First-principles data

[PBEsol] body-centered cubic niobium, fluorine hopping between interstitial positions, path: the lowest for long-range travel (remark: this method makes the host too soft in shear; an unconfirmed saddle; this method missed its lab check): lowest slope of migration energy vs. tensile biaxial strain in the (110) plane among hop orientations = -19 meV/%, maximum ∂Em/∂ε_biax over orientations, (110) plane, tensile strain positive = 10 meV/%, (∂Em/∂ε)_min over orientations, uniaxial stress along [100], tension positive = -16 meV/%, maximum strain derivative of the migration barrier over orientations, uniaxial stress along [100] (tensile strain positive) = 14 meV/%